Computed values

Crystal, Symmetry, Case, Functional, Remark, Result
orthorhombic Mo3Al2B12, Cmmm, "neutral missing aluminum atom (v_Al), at the Al-rich extreme", r2SCAN, -, formation enthalpy 1.5 eV
hexagonal Zr2Co3Ga, P6_3/mmc, -, PBEsol, -, modulus of rigidity 72 GPa; modulus of elasticity in tension 191 GPa
tetragonal Be4Si3C5, I-4m2, -, HSE06, -, theoretical bandgap energy 1.7 eV
Ti12GeW2O32, C2, -, G0W0@r2SCAN, -, theoretical Eg (G0W0) 3.94 eV
monoclinic ScTi5N3, C2/m, -, r2SCAN, -, D_calc 4.72 g cm⁻³; decomposition energy (negative if stable) 45 meV per atom; atomisation energy per atom 6.06 eV/atom; total DOS at the Fermi energy 0.43 per eV per atom
monoclinic Hf6C5O, C2/m, (10-1) surface, r2SCAN, -, E_surf 1.8 J/m²
tetragonal LiCa7Te8F48, I4mm, -, r2SCAN0, the magnetic order is undecided, magnetic moment 0.0 μ_B/atom
orthorhombic Zn2Be3Ge2Si3N10, Pmc2_1, -, HSE06, -, theoretical bandgap energy 4.5 eV
MgZn3Se4, I-42m, -, r2SCAN, -, modulus of rigidity 26 GPa; modulus of elasticity in tension 68 GPa
cubic Na8Al6Si6O25, P23, -, HSE06, -, theoretical bandgap energy 2.4 eV
monoclinic ordered Li3Sr0.5Ca1.5PN4, P2_1/c, (12-2) surface, r2SCAN, -, E_surf 0.8 J/m²
Cu6Sn5, C2/c, (21-1) surface, RPBE, -, E_surf 0.6 J/m²
orthorhombic Y2MgCo2, Immm, -, r2SCAN, -, D_calc 5.26 g cm⁻³; decomposition energy (negative if stable) 66 meV per atom; atomisation energy per atom 3.94 eV/atom; total DOS at the Fermi energy 0.55 per eV per atom
monoclinic Sr10As2S7, P2_1/c, -, HSE06, -, theoretical direct gap Eg^dir 1.82 eV; bandgap calculated with spin–orbit coupling (SOC) 1.80 eV
ortho-II YBCO6.5, -, -, r2SCAN, -, largest local moment 0.47 μB; spontaneous magnetization 0.00 T; absolute DOS spin polarization at EF 0.00 %; FM stabilisation energy against the most favourable competing order -39 meV per magnetic atom
monoclinic Mg4Sc5In3S16, P2, (001) surface, r2SCAN+rVV10, -, E_surf 0.7 J/m²
TlAgMgHgS4, I-4, (100) surface, r2SCAN, -, E_surf 0.5 J/m²
trigonal ordered Mg0.5Cd1.5Sb4SiBr8, P3m1, -, DD-r2SCANH with spin-orbit coupling, -, theoretical bandgap energy 1.7 eV
cubic CoNi2Zn, Fm-3m, -, r2SCAN, -, formation energy -0.1 eV/atom
KAgCO3, Ibca, -, r2SCAN, -, magnetic moment 0.0 μ_B/atom
TlCu3O2, R-3m, (0001) surface, r2SCAN+U+rVV10, -, valence band maximum below the vacuum level 4.7 eV
tetragonal HfAl2Ge, I4/mmm, (110) surface, PBEsol, -, E_surf 1.4 J/m²
monoclinic indium orthoniobate, P2/c, -, HSE06, -, theoretical bandgap energy 4.8 eV
orthorhombic RbCuAu4, Cmmm, (131) surface, r2SCAN, -, E_surf 0.7 J/m²